Simulation summary

Crystal; Space group; System; Theory; Remark; Result
cubic BiLuBa2O6; Fm-3m; point defect V_O^{×}, periodic cell with 30 atoms; DFT-HSE06; -; "computed width of the largest electronic gap close to EF 2.451 eV; computed gap between the highest occupied and lowest unoccupied levels 2.451 eV"
C15 Co2Nb; -; -; rev-vdW-DF2; -; DOS near EF (about ±0.4 eV) 1.548 states/eV per atom
Cs2MnBr6; -; (111) film, about 12 Å thick (on the ordered crystal's own axes); DFT (LDA); -; E_vac − E_VBM 5.82 eV
triclinic SnFrTe3 (001) surface; P-1; 7.1 Å slab; HSEsol; -; computed band gap 0.68 eV
orthorhombic NiBaSi (001) surface; Cmce; 3.8 Å slab; BEEF-vdW; -; electron affinity (EA) 4.02 eV
tetragonal NbTa2 (100) surface; I4/mmm; 9.8 Å slab; r2SCAN+SOC; doubtful: it includes the strain energy of another functional's geometry; surface energy 2.60 J/m2
tetragonal NiTiHf2 (110) surface; P4/mmm; 8.8 Å slab; DFT-PBEsol; -; surface energy 1.86 J/m2
HfZr2N3; P21/m; -; HISS; -; DOS near EF (about ±0.4 eV) 0.257 states/eV per atom